Computed values

With r2SCAN, we obtain for γ-Cu3SbS3 a mean Bader charge (Cu) of 0.48 e, a mean Bader charge (Sb) of 1.17 e and a mean Bader charge (S) of -0.87 e.